Calculated properties

Task: estimate the rev-vdW-DF2//r2SCAN+rVV10 result for the ligand transfer F* + AlCl(CH3)2 → CH3* + AlFCl(CH3), which hands CH3 to a top Mg atom (originally bonded to 5 F) on (110) MgF<sub>2</sub> surface (lateral cell area of 1.58 nm²) (remark: r2SCAN+rVV10 missed its lab check on barriers; a higher saddle may lie on the way; a lower path may exist; the barrier may be largely the molecule's release from another site; the product has a lower form; the saddle may be that of another motion).
Answer: largest cumulative energy rise from any state to a later one on the reaction and desorption pathway 3.63 eV

Task: estimate the rev-vdW-DF2 with HSE06 band edges result for F incorporated on the O sublattice in ordered inverse spinel zinc orthostannate (P4<sub>1</sub>22, tetragonal) (8d site, nearest neighbors 3 Zn + 1 Sn, mean bond length 2.04 Å, Δμ = 0 relative to the pure elements) (remark: not checked against measurements).
Answer: formation energy (E<sub>F</sub> = E<sub>g</sub>/2) -1.64 eV and defect charge state q (E<sub>F</sub> at midgap) 1 e

Q: What does r2SCAN meta-GGA give for a Zn atom (with a share of the trapped electrons; neighbours O at 1.95, 1.98 and 2.02 Å; nearest metal In at 2.63 Å; 2.2 Å from the defect) at an O vacancy holding one H (charge -1; as H on metal; the missing O was bonded to 1 In, 1 Ga and 1 Zn; nearest metals Ga at 1.7 Å, In at 2.0 Å, Zn at 2.2 Å, Ga at 3.2 Å and Ga at 3.7 Å) in amorphous In-Ga-Zn-O (In:Ga:Zn = 1:4:1) (remark: not checked against measurements; a learned potential made the glass; metals trap two of the electrons, and in HSE06 such forms are almost never as stable as charge +1; without the cell's charged background, about 0.2 eV higher per unit of positive charge; with the core hole its sign may differ)?
A: The initial-state ΔBE(Zn 1s) vs. the Zn mean in the defect-free film is 0.61 eV and the initial-state chemical shift of the Zn 1s XPS binding energy from the same atom's defect-free value is 0.72 eV.

Q: What does HSE06 ΔSCF give for an O atom (bonded to 2 Si at 1.58 to 1.69 Å with an angle of 123°; 2.4 Å from the defect's centre; 6.1 Å into the amorphous SiO2 from the interface) at an O vacancy (charge +2; 4.9 Å into the amorphous SiO2 from the interface) in a stack of layer of (001)-oriented m-HfO<sub>2</sub> with an amorphous SiO<sub>2</sub> underlayer (remark: atoms' shifts narrowly missed their lab check; one small model of the interface; includes this model's interface dipole)?
A: The ΔE<sub>B</sub>(O 1s) relative to the average inside defect-free monoclinic HfO<sub>2</sub> is 4.72 eV.

Q: What does r2SCAN meta-GGA give for an unsupported Ø 0.79 nm nanowire with [110] axial orientation, made of tetragonal zirconium trialuminide (I4/mmm, tetragonal) (D0_23, 16-atom axial repeat (Al<sub>12</sub>Zr<sub>4</sub>), T = 300 K, axial transport) (remark: not checked against measurements; magnetic here, unlike the bulk, perhaps spuriously; another spin state competes)?
A: The ballistic conductance G<sub>b</sub> is 2.49 G₀, the ballistic conductance per unit cross-sectional area is 0.397 ×10¹⁵ S/m², the ratio of ballistic conductance per cross-sectional area to that of the bulk is 0.923, the ratio of electrical conductivity to that of the bulk for a common constant relaxation time is 0.423 and the percentage of ballistic conductance carried by majority-spin electrons is 57 %.

Task: estimate the HISS result for one Cl atom replacing one O atom in a-InGaZnO<sub>4</sub> (mean across sites) (remark: a learned potential made the glass; not checked against measurements; some of its traps are shallow in r2SCAN, and may ionise in a larger cell).
Answer: transition level ε(+1/-1) measured down from the CBM -0.48 eV

Task: estimate the harmonic transition-state theory on optB88-vdW//rev-vdW-DF2 result for the reaction Ni(tmeda)Cl2* + AlCl3* → Ni(tmeda)Cl* + AlCl4* on Al-terminated Ni2Al3(10-11) (tmeda: tetramethylethylenediamine) (remark: the same calculation in rev-vdW-DF2 missed its lab check on barriers; the path may rise further; a much lower path may exist; only an estimate, as no saddle converged).
Answer: log10 of the forward rate constant in site⁻¹ s⁻¹ at 200 °C and unit coverages -5.7, log10 of the forward rate constant in site⁻¹ s⁻¹ at 300 °C and unit coverages -2.7, log10 of the forward rate constant in site⁻¹ s⁻¹ at 400 °C and unit coverages -0.6 and log10 of the site-normalized backward rate constant in s⁻¹ at unit coverages, 300 °C -0.8

Q: What does RPBE//rev-vdW-DF2 give for the reaction Ir(hfac)(CO)2(g) + 5/2 H2(g) + 5 O2(g) → Ir(s) + 7 CO2(g) + 6 HF(g) (hfac: hexafluoroacetylacetonate) (remark: this method missed its lab check, putting depositions too far uphill)?
A: The electronic reaction energy ΔE<sub>r</sub> is -25.06 eV, the reaction free energy at 200 °C with each gas at 1 bar is -27.83 eV, the reaction free energy at 300 °C with each gas at 1 bar is -28.48 eV and the reaction free energy at 400 °C with each gas at 1 bar is -29.12 eV.

Q: What does DFT (PBEsol) give for the band of the symmetric Si-Cl stretch of Cl bonded to Si (mixed with the Si-Si stretch of SiH bonded to two Cl and Si; one mode per cell) at the reacting site after the step SiH2Cl2(g) → SiHCl2* + H* (at an adatom and the nearest rest atom (bare Si and bare Si)) on clean Si(111)-2×2 with adatoms (1.5 nm² cell) (remark: the product may have lower forms)?
A: The ω<sub>harm</sub> is 524 1/cm.

Q: What does r2SCAN on HSE06 geometries give for the Cl-F pair (Cl<sub>O</sub>–F<sub>i</sub>) in monoclinic zirconium oxide (P2<sub>1</sub>/c, monoclinic) (net charge +1, electron spin 1/2, host O site with 3 bonds to Zr averaging 2.09 Å, symmetry close to C1) (remark: this charge is never the stable one)?
A: The spin population summed over all Cl atoms is 0.25 electrons, the spin population summed over all F atoms is 0.01 electrons, the spin population summed over all O atoms is 0.76 electrons and the spin population summed over all Zr atoms is -0.02 electrons.

Task: estimate the PBEsol on r2SCAN geometries result for vacancy-assisted Zn migration in hexagonal niobium mononitride (P-6m2, hexagonal) (replacing niobium, with a niobium-site vacancy as its partner) (remark: not checked against measurements).
Answer: E<sub>b</sub>(solute–vacancy), with E<sub>b</sub> > 0 for attraction 0.52 eV

Q: What does HSE06 hybrid DFT give for Ag on Hf's site in HfZrO4 (Pc) (polar orthorhombic phase, Hf and Zr in alternate (001) planes, charge 0, spin 1/2, about C1 symmetry, nucleus: Zr with 7 O at 2.02 to 2.27 Å, 2.1 Å from the atom with the most spin) (remark: hardly checked against measurements for such a metal; the isotropic part is numerically unsure by about 3 MHz; the isotropic part lacks core polarization)?
A: The ⁹¹Zr principal hyperfine coupling constant of smallest magnitude is 12.5 MHz, the ⁹¹Zr principal hyperfine coupling constant of intermediate magnitude is 13.3 MHz and the zirconium-91 principal hyperfine coupling (largest in magnitude) is 14.0 MHz.